BaAg2GeF8 (space group P2/m, #10) by r2SCAN -> electron density of states mass 0.55 m_e, effective density of conduction states at 300 K 1e+19 per cm³, distance to the next conduction band 2.51 eV, hole mass 8.4 m_e, hole density of states mass 10 m_e, effective density of valence states at 300 K 8.4e+20 per cm³
La4Pt2Cu5 (space group P2/m, #10) by r2SCAN -> unscreened plasma energy of free electrons 3.21 eV, least unscreened plasma energy over polarisations 2.85 eV, lowest plasmon 11.40 eV, plasmonic quality −ε1/ε2 at 633 nm 0.28, sunlight absorbed by an opaque piece 42 %, daylight through a 10 nm film 33 %
PbPmInBr6 (space group P-31c, #163) by r2SCAN+rVV10 shifted to the HSE06 gap (remark: 4f levels left out) -> onset of direct absorption at 1 per μm 3.82 eV, calculated onset above band gap 0.10 eV, onset of direct absorption at 10 per μm 3.92 eV, direct absorption at 589 nm 0.00 per μm, efficiency of an ideal solar cell 0.5 μm thick by direct absorption 0.2 %
C14H16CdI2N4O2 (space group C2/c, #15) by r2SCAN+rVV10 -> volume 11 Å³ per atom
Ba2Cu3O6 (space group Fmmm) by r2SCAN -> resistivity times mean free path along worst axis 110 ×10⁻¹⁶ Ω m², spin polarisation of current 100 %
C5H6N2O4 (space group P-1, #2) by r2SCAN+rVV10 -> formation energy -0.5 eV per atom
Rh12Ir3Pt (space group P4/mmm, #123) by r2SCAN -> nearest neighbours (Rh–Ir) 2.67 Å, nearest neighbours (Rh–Rh) 2.68 Å, nearest neighbours (Rh–Pt) 2.70 Å
CuSe2Cl (space group P21/c) by r2SCAN+rVV10 -> electron mass (along b) 0.65 m_e, electron mass (at 7° from [101]) 0.89 m_e, electron mass (at 17° from [10−1]) 1.9 m_e